SnPb₃SeTe₃ [P4/mmm] was studied in DFT-PBEsol, where its E_f equals -0.38 eV atom⁻¹.
Within SCAN+rVV10, TiMgO₃ [Cmc2₁] (remark: doubtful: it includes the strain energy of another functional's geometry) is found to have an E_f of -3.30 eV atom⁻¹. When TiMgO3 (R-3) is measured, the formation enthalpy is -1576.2 kJ/mol.
ordered In₀.₂₅Al₀.₅Ga₀.₂₅As₀.₅Sb₀.₅ [Pm] was studied in PET-OMAD-S (machine-learned potential), where its E_f equals -0.20 eV atom⁻¹.
Within rSCAN, PdLaP [F-43m] is found to have an E_f of -1.12 eV atom⁻¹.